{"formula": "rhombohedral ScGa2AlO6", "sg": "R3", "xc": "PBEsol", "remark": "doubtful", "harmonic average of the effective mass of holes over crystal directions [mₑ]": 1.892}
{"formula": "Hg6S2Se3Te", "sg": "P3m1", "case": "on the lattice of Cd6S2Se3Te", "xc": "LDA", "elastic modulus C44 [GPa]": 10.95, "ν (Hill average)": 0.406, "longitudinal wave speed cL in a polycrystal [km s⁻¹]": 3.126, "polycrystalline transverse sound velocity [km s⁻¹]": 1.244, "elastic-constant Debye temperature TD [K]": 140.1}